Crystal & Space group & System & Theory & Remark & Ionisation energy [eV] & experimental value \\
\hline
BaZnOS & Pca2$_{1}$, #29 & (100) surface, 12.5 Å film & r²SCAN & - & 4.4 & - \\
Ga$_{3}$AlSeTe$_{5}$ & Cm, #8 & (010) surface, 8.3 Å film & GAM & - & 5.2 & - \\
BaO & P6$_{3}$/mmc, #194 & (10$\bar{1}$0) surface, 15.6 Å film & r²SCAN & - & 2.9 & BaO (Fm-3m): ionisation energy 5 eV (photoemission threshold) \\
Mg$_{2}$STe & I$\bar{4}$2d, #122 & (110) surface, 4.3 Å film & HISS & - & 7.0 & - \\
delafossite CuAlO2 & R-3m & (11-20) surface, 7.1 Å film & GGA-PBEsol & - & 4.6 & - \\
ZrSnPtS$_{6}$ & Cm, #8 & freestanding sheet, 2 layers & rVV10 & - & 6.5 & - \\
Pb$_{4}$S$_{3}$Se & Pmmn, #59 & (100) surface, 4.2 Å film & WC & - & 4.6 & - \\
Ge$_{2}$PtS$_{2}$Te$_{2}$ & - & v$_\text{Ge}^{×}$ center in a sheet, 35-atom cell & r²SCAN & doubtful & 5.2 & - \\
Cu$_{2}$SiS$_{3}$ & - & (010)-oriented film, about 11 Å thick (on the ordered crystal's own axes), with O for the outermost S & r²SCAN & - & 4.5 & - \\
WTiSiC$_{3}$ & P3m1, #156 & (11$\bar{2}$0) surface, 6.3 Å film & HSE & - & 4.1 & - \\
RbIrPoO$_{6}$ & P312, #149 & (11$\bar{2}$0) surface, 5.5 Å film & HSE & doubtful: the cell may not be fully relaxed & 6.7 & - \\
HgZn$_{4}$S$_{3}$Te$_{2}$ & R3m, #160 & (11$\bar{2}$0) surface, 4.1 Å film & HSE & - & 6.3 & - \\
NaAgF$_{2}$ & C2/m, #12 & (100) surface, 5.4 Å film & GGA-PBEsol & - & 5.8 & - \\
AgIBr$_{2}$ & C2/m, #12 & (100) surface, 7.4 Å film & PBEsol+D3(BJ) & - & 5.6 & - \\
Ce$_{2}$N$_{2}$Se & P$\bar{3}$m1, #164 & (10$\bar{1}$1) surface, 12.1 Å film & r²SCAN & - & 2.8 & - \\
PbAl2ZrO6 & P-3m1 & (10-10) surface, 6.0 Å film & r2SCAN+rVV10 & - & 5.4 & - \\